DFT results

Crystal, Symmetry, System, Theory, Remark, Result
MgMnGe, P4/nmm, -, LAK, -, net magnetic moment 1.1 μB per atom
calcium dioxide (CaO₂), "I4/mmm, no. 139", fixed SrO₂ cell, DFT (PBEsol), doubtful, hole mass (harmonic mean over directions) 1.959 m_e
Ba2ZrTiO6, P4/mmm, -1% biaxial strain in the (001) plane, PW91, doubtful, hole mass (harmonic mean over directions) 2.083 m_e
Cd1 Mg1 Te3 Zn1, "P3m1, no. 156", -, WC, -, volume 32 Å³ per atom